Computed values

| Compound | System | Theory | Remark | Relative energy with respect to AbA BaC stacking [meV per unit cell] | Interlayer distance between facing atomic planes [angstrom] | Electrostatic potential of the top vacuum region relative to the bottom one [mV] |
|---|---|---|---|---|---|---|
| bilayer of PtSSe (Se-Pt-S from the bottom) on H-MoTe2 with its upper layer shifted 7/12 of the cell's long diagonal from AbA AcB stacking | sites lettered from the bottom, anions in capitals, strained to a common lattice, AbA BaC is at 1/3 | r²SCAN+rVV10 | not checked against measurements | 26.17 | 3.482 | -847.4 |